First-principles data

tetragonal MgGeAs₂ [I4̄2d, no. 122]; r2SCAN meta-GGA; in-plane (ab) hole effective mass: 0.52 m0; mh* along c: 0.24 m0
rhombohedral CePbRa₂O₆ [R3̄, no. 148]; r2SCAN meta-GGA; nearest-neighbour Pb–O distance: 2.18 Å; nearest-neighbour Ce–O distance: 2.23 Å; nearest-neighbour Ra–O distance: 2.96 Å
tetragonal MnRb₂Br₅ [I4mm, no. 107]; r2SCAN+U+rVV10 shifted to the HSE06 gap; n(E ⊥ c) at 589 nm: 1.54; refractive index at 589 nm for light polarized along c: 1.44
triclinic Hg₅Sb₂Br₅ [P1̄, no. 2]; r2SCAN+rVV10; antimony electric field gradient (Vzz): 42.7 ×10²¹ V/m²; EFG asymmetry (Sb): 0.03; absolute value of eQV_zz/h at the antimony nucleus: 561 MHz; highest NQR transition frequency for Sb: 168 MHz